{"formula": "monoclinic zirconia", "case": "Sr–Ti complex (Sr_Zr–Ti_Zr), charge -2, atom: Sr with 7 O at 2.29 to 2.51 Å, part of the defect", "xc": "r²SCAN", "Bader charge of Sr (ground state) [e]": 1.59}
{"formula": "an extra Sr atom in amorphous La2O3", "case": "charge +2, mean over cells", "xc": "r²SCAN", "remark": "a learned potential made the glass; a saddle is unconfirmed", "Bader charge of Sr (at the transition state of migration) [e]": 1.49, "net spin moment (at the transition state of migration) [μB]": 0.0, "distance from Sr to its nearest atom (at the transition state of migration) [Å]": 2.27, "strain energy of the glass (at the transition state of migration) [eV]": 2.83}